Simulation summary

Formula & Symmetry & Theory & Result \\
\hline
Ba2SnSbO6 & Fm-3m & GGA-PBEsol & Hill-averaged Poisson ratio 0.256; v$_L$ (polycrystal) 6.069 km/s; polycrystalline transverse sound velocity 3.478 km/s; Debye temperature (elastic) 470.8 K \\
BaSrZnMoO$_6$ & F$\bar{4}$3m, no. 216 & LDA+U & Hill-averaged Poisson ratio 0.300; v$_L$ (polycrystal) 6.336 km/s; polycrystalline transverse sound velocity 3.390 km/s; Debye temperature (elastic) 487.4 K \\
Ca$_2$PtBi$_3$ & R32, no. 155 & r²SCAN & Hill-averaged Poisson ratio 0.383; v$_L$ (polycrystal) 2.121 km/s; polycrystalline transverse sound velocity 0.923 km/s; Debye temperature (elastic) 98.35 K \\
NbTiGe$_2$ & P2/m, no. 10 & GGA-PBEsol & Hill-averaged Poisson ratio 0.309; v$_L$ (polycrystal) 5.571 km/s; polycrystalline transverse sound velocity 2.929 km/s; Debye temperature (elastic) 386.9 K \\
NaCl-type strontium sulfide & - & DFT-LDA & Hill-averaged Poisson ratio 0.239; v$_L$ (polycrystal) 5.288 km/s; polycrystalline transverse sound velocity 3.097 km/s; Debye temperature (elastic) 346.4 K \\
Zr$_2$VN & Immm, no. 71 & GGA-PBEsol & Hill-averaged Poisson ratio 0.312; v$_L$ (polycrystal) 6.190 km/s; polycrystalline transverse sound velocity 3.232 km/s; Debye temperature (elastic) 430.0 K \\
MgZr$_3$N & Pm$\bar{3}$m, no. 221 & r²SCAN & Hill-averaged Poisson ratio 0.276; v$_L$ (polycrystal) 6.357 km/s; polycrystalline transverse sound velocity 3.538 km/s; Debye temperature (elastic) 443.8 K \\
AgSeF6 & Fm-3m & HSE & Hill-averaged Poisson ratio 0.370 \\
Sr$_2$PtP & Amm2, no. 38 & GGA-PBEsol & Hill-averaged Poisson ratio 0.293; v$_L$ (polycrystal) 3.691 km/s; polycrystalline transverse sound velocity 1.996 km/s; Debye temperature (elastic) 225.0 K \\
Mg$_2$AlSi & Amm2, no. 38 & GGA-PBEsol & Hill-averaged Poisson ratio 0.320; v$_L$ (polycrystal) 6.355 km/s; polycrystalline transverse sound velocity 3.273 km/s; Debye temperature (elastic) 403.6 K \\
Ba$_3$InO & Pm$\bar{3}$m, no. 221 & BEEF-vdW & Hill-averaged Poisson ratio 0.287; v$_L$ (polycrystal) 3.142 km/s; polycrystalline transverse sound velocity 1.717 km/s; Debye temperature (elastic) 175.7 K \\
RuSn & Pm$\bar{3}$m, no. 221 & GGA-PBEsol & Hill-averaged Poisson ratio 0.340; v$_L$ (polycrystal) 5.052 km/s; polycrystalline transverse sound velocity 2.486 km/s; Debye temperature (elastic) 327.6 K \\